DFT results

With one-shot HSE06 on r2SCAN+rVV10 orbitals and geometries, we obtain for a slab model of the orthorhombic Pca21 Hf0.5Zr0.5O2 (001) surface (free-standing, 7 cation layers) (polar c axis, alternating Hf/Zr layers, bare surfaces named for the polarization before relaxation) (remark: not checked against measurements) a relative energy of the parent bulk polymorph, referenced to bulk monoclinic P21/c of 66.7 meV per cation.

With one-shot HSE06 on r2SCAN+rVV10 orbitals and geometries, we obtain for an unsupported (100) nanosheet comprising 4 cationic layers of antipolar Pbca-HfO2 (indices in the a, b, c = 10.0, 5.2, 5.0 Å setting, adsorbate-free) (remark: not checked against measurements) a relative energy of the parent bulk polymorph, referenced to bulk monoclinic P21/c of 56.9 meV per cation.

With one-shot HSE06 on r2SCAN+rVV10 orbitals and geometries, we obtain for a slab model of the orthorhombic Pca21 ZrO2 (001) surface (free-standing, 6 cation layers) (polar c axis, 3 H2O adsorbed on each surface per 27 Å² cell, surfaces labeled by the as-cut polarization) (remark: not checked against measurements) a relative energy of the parent bulk polymorph, referenced to bulk monoclinic P21/c of 62.4 meV per cation.